With PBE, we obtain for the (101̄0) face of C₃HfTa₂ (#164) (slab thickness = 11.1 Å) a workfunction of 4.45 eV.
With rev-vdW-DF2, we obtain for a 2D sheet of CrNbSe₄ (#31) (1 layer thick) a workfunction of 5.31 eV.
Calculations on a (0001)-oriented slab of Al₂Mg (~7 Å slab cut parallel to {111} of the cubic parent structure, with Cd occupying the outermost Al sites) with PBE (remark: doubtful) yield a workfunction of 4.00 eV.
With PBE, we obtain for the (100) surface of TiMoSi2 (Pmn21) (4.0 Å film) a workfunction of 4.42 eV.